DFT results

subsurface C_i in Mo(111), energetically most favourable site 2.15–4.3 Å into the slab, at 1.9 C atoms per square nanometre by RPBE on rescaled rev-vdW-DF2 geometries (remark: the same calculation in rev-vdW-DF2 missed its lab check on pure metals) => absorption energy (C taken from gaseous CH4 minus 2 H2, negative if exothermic) 2.44 eV, energy relative to C on the surface 0.94 eV
HCO adsorbed on Ir(111) precovered with 2.9 PF3 per nm², 1.03 nm² cell by optB88-vdW//rev-vdW-DF2 (remark: the same calculation in rev-vdW-DF2 missed its lab check on clean surfaces) => formation energy (against CH4(g), H2O(g) and H2(g)) 1.08 eV, change in adsorption energy from the clean surface (positive if weaker) -0.02 eV
zinc-blende boron phosphide, Cd at the B position by r2SCAN => unpaired electrons (charge +1) 0.0, unpaired electrons (charge 0) 1, unpaired electrons (charge -1) 0.0, local moment on the Cd atom (charge 0, in its PAW sphere) 0.08 μB
In-Ga-Zn oxide (amorphous, 3:1:1 metal atomic ratio), In atom (neighbours O at 2.11, 2.14, 2.16, 2.21, 2.28 and 2.44 Å; nearest metal Ga at 3.15 Å; 3.12 Å from the defect) at interstitial H (charge +1; as a hydroxyl; nearest metals Zn at 2.2 Å, In at 2.4 Å, In at 2.6 Å, Ga at 2.6 Å and In at 2.9 Å) by LAK ΔSCF on r²SCAN geometries (remark: not checked against measurements; a learned potential made the glass; without the cell's charged background, about 0.2 eV higher per unit of positive charge) => core-level In 3d binding-energy shift (relative to its element's mean in the defect-free film) 0.30 eV
zinc oxide, Te at the O position, charge +1, spin 1/2, about C1 symmetry, nucleus: Te with 4 Zn at 2.51 to 2.64 Å, part of the defect and with the most spin by DD-PBE0 on HSE06 geometries (remark: the isotropic part lacks core polarization) => isotropic ¹²⁵Te hyperfine coupling a 382 MHz, axial ¹²⁵Te hyperfine coupling b (A∥ = a + 2b) -761 MHz
self-trapped holes (a peroxide at charge +2) in amorphous In-Ga-Zn oxide (In:Ga:Zn = 2:3:1), around an O site at the top of the valence band (atoms within a few Å), original neighbours Ga 1.90 Å, Zn 1.96 Å, In 2.09 Å, Fermi energy at the conduction-band minimum, against the pristine film by HISS (remark: a learned potential made the glass; not checked against measurements, and a related check on crystals missed; one site in one model) => formation energy (charge +2) 4.15 eV
non-crystalline Ga₂O₃, O atom (bonded to 3 Ga; 3.75 Å from the defect) at an O vacancy holding two H (charge +2; as one H on metal and a hydroxyl; the missing O was bonded to 3 Ga; nearest metals Ga at 1.7 Å, Ga at 2.1 Å, Ga at 2.9 Å, Ga at 3.3 Å and Ga at 3.4 Å) by r2SCAN (remark: such values missed their lab check; a learned potential made the glass) => quadrupole coupling C_Q of ¹⁷O 6.15 MHz, field-gradient asymmetry η 0.68
Al₀.₇₅Sc₀.₂₅N (rock salt, NaCl type) with 2.08% of the cation sites and 2.08% of the N sites left vacant as compensating vacancies, zero stress, one Al₃₅Sc₁₂N₄₇ special quasirandom structure (SQS) by PBEsol (remark: the same calculation in r2SCAN+rVV10 missed its lab check) => energy relative to the wurtzite phase 41.7 meV per formula unit
In-Ga-Zn oxide (amorphous, 5:1:6 metal atomic ratio), O atom (bonded to 1 In, 1 Ga and 1 Zn; to 2 In, 1 Ga and 1 Zn without the defect; 3.43 Å from the defect) at two interstitial H from a split H2 (charge 0; as one H on metal and a hydroxyl; the metals nearest to either H are Zn at 1.7 Å, Zn at 1.8 Å, In at 2.7 Å, Zn at 2.7 Å and Zn at 2.7 Å) by HSE06 on r²SCAN geometries (remark: such values missed their lab check; a learned potential made the glass) => quadrupole coupling C_Q of ¹⁷O 4.01 MHz
clean (001)-oriented monoclinic HfO₂ surface, surface Hf atom (bonded to 5 O, and to 2 O of the adsorbate; 0.8 Å below the adsorbate-free surface's top heavy atom) beside reacted Si(OEt)4 (split into C6H15O3Si (on Hf and O) and C2H5O (on Hf)), adsorbed at an areal density of 0.95/nm² by r²SCAN on r²SCAN+rVV10 geometries (remark: the surface is metastable, as it has a lower form; other products may be lower) => Bader charge of Hf (ground state) 2.62 e, Bader charge of Hf (with the core hole, counting its charge) 2.75 e
HfZrO4 [Pc], C on O's site next to Ga on Hf's site, polar orthorhombic phase, Hf and Zr in alternate (001) planes, charge 0, spin 1/2, on the O site with 2 Hf and 1 Zr at a mean 2.11 Å, about C1 symmetry, nucleus: O with 1 Ga at 1.95 Å and 2 Zr at 2.02 to 2.10 Å, 2.96 Å from the atom with the most spin by DD-PBE0 on HSE06 geometries (remark: this charge is never the stable one; the sign means little, as η is near 1) => quadrupole coupling eQVzz/h of ¹⁷O 1.57 MHz
gallium nitride, interstitial Ta, overall spin moment 1 μB when the defect charge is +4, 0 μB when it is +3, metastable arrangement when it is +3 by HSE06 (remark: the same atoms are lower as another defect) => transition level above valence band (+4/+3) 1.32 eV, transition level below conduction band (+4/+3) 1.90 eV
rutile magnesium fluoride [P4₂/mnm, tetragonal], interstitial Ar by HSE06 (remark: this charge state isn't settled) => distance from the Ar atom to its nearest neighbour, F (charge 0) 2.38 Å
α-cristobalite SiO2(101) with 4.9 single silanols per nm², band of the Si-O stretch of OH bonded to Si (mixed with the bend of CH bonded to two C and Hf; the lower in wavenumber of 2 such; 2 modes per cell) at the reacting site after the step O-H* + HfCp(NMe2)3 → O-Hf(C5H5)(NMe2)2* + HNMe2, 1.6 nm² cell by PBEsol (remark: the product may have lower forms) => mean length of the stretching bonds 1.639 Å
parallel MoSi₂N₄ bilayer with the top layer sliding from AbBcBbA BcCaCcB to AbBcBbA CaAbAaC stacking, +4% equibiaxial strain, bottom-up stacking notation, uppercase anions by rev-vdW-DF2 (remark: the same calculation in r2SCAN+rVV10 missed its lab check) => width of a shear domain wall (Frenkel-Kontorova model) 6.19 nm
adsorbed acetic acid on the bare (100) surface of nickel, molecularly adsorbed at 1.04 per nm² by r²SCAN+rVV10 => shortest bond from adsorbate O to surface Ni 1.93 Å, shortest bond from adsorbate C to surface Ni 1.96 Å, largest change in C-O bond length on adsorption 0.146 Å, largest change in C-C bond length on adsorption 0.018 Å, largest change in C-H bond length on adsorption 0.005 Å
O vacancy near the interface of ZrO₂/SiO₂ on the Si(001) substrate, a-ZrO₂ region, 1.0 Å from interface 3 (second interface of SiO₂ with ZrO₂), 1-fold Si, 2-fold Zr coordinated by HSE06 (remark: one site in one model) => net spin moment (charge state 0) 0.00 μB, shortest distance across the vacancy, Si-Zr (charge state 0) 3.08 Å
amorphous oxide of In and Zn in the atomic ratio 1:5, In atom (bonded to 4 O and 1 H; to 4 O without the defect; 1.87 Å from the defect) at an O vacancy holding one H (charge -1; as H on metal; the missing O was bonded to 2 In and 1 Zn; nearest metals In at 1.7 Å, Zn at 1.8 Å, In at 2.6 Å, Zn at 2.8 Å and In at 3.0 Å) by LAK on r²SCAN geometries (remark: such values missed their lab check, which had only other elements; a learned potential made the glass; it may ionize in a larger cell; metals trap two of the electrons, and in HSE06 such forms are almost never as stable as charge +1) => quadrupole coupling C_Q of ¹¹⁵In 183 MHz
a free-standing (-111) film of 6 cation layers cut from monoclinic (P21/c) ZrO2, bare, doped with 1 Ta for Zr and 1 N for O per 44 Å² cell, dopants in the second cation layer by r²SCAN+rVV10 (remark: not checked against measurements) => shortest distance from Ta to N 2.04 Å, mean change in the bond vectors far from the dopants 0.01 Å
reaction Cu(hfac)(vtms)* → Cu(vtms)* + hfac* on Al-terminated θ-CuAl2(001) precovered with 1.6 hfac per nm², 1.83 nm² cell, hfac: hexafluoroacetylacetonate, vtms: vinyltrimethylsilane, SiC5H12 by RPBE//rev-vdW-DF2 (remark: the surface itself rearranges; the layer rearranges into a higher form than its reference, and a lower one may exist; the reactant is unbound in this method, so this means little) => activation barrier from the adsorbed reactant 0.93 eV
the gas-phase protolysis Nb(CH3O)5 + HCl → Nb(CH3O)4Cl + CH3OH by PBE0-D3(BJ)//ωB97X-D3(BJ) (remark: the same calculation in ωB97M-V missed its lab check on transition metals' reaction enthalpies) => reaction enthalpy at 298 K -40.6 kJ/mol
O_i defect in amorphous In-Ga-Zn oxide, cation ratio In:Ga:Zn = 1:2:1, at a site where it rests at charge 0 as a peroxide ion, with O bonded to In at 2.11 Å, In at 2.21 Å, and O bonded to Zn at 2.03 Å, Zn at 2.21 Å, In at 2.25 Å by HSE06 (relaxed in HSE06) (remark: a learned potential made the glass; not checked against measurements, and a related check on crystals missed; one site in one model) => effective correlation energy U -1.28 eV
the reaction Al(N(CH3)2)F* → Al(N(CH3)2)* + F* on Al-terminated NiAl(100) by harmonic transition-state theory on optB88-vdW//rev-vdW-DF2 (remark: the same calculation in rev-vdW-DF2 missed its lab check on barriers) => log10 of the forward rate constant in s⁻¹ (200 °C) 6.6, log10 of the forward rate constant in s⁻¹ (300 °C) 7.6, log10 of the forward rate constant in s⁻¹ (400 °C) 8.3, log10 of the backward rate constant in s⁻¹ (300 °C, per site at unit coverages) 7.8
indium gallium zinc oxide [R3m, rhombohedral], W at the Ga position, ordered model, q = +3, n_def = 1×10²⁰ cm⁻³, without phonon-carrier scattering by PBEsol (partly with r²SCAN force constants) + T-matrix and Boltzmann transport (remark: the same calculation in r2SCAN missed its lab check on dopants that give free carriers; the defect's scattering is probably a little low; the real, disordered material conducts heat much less well) => lattice thermal conductivity at 300 K (along c) 13.5 W/(m K)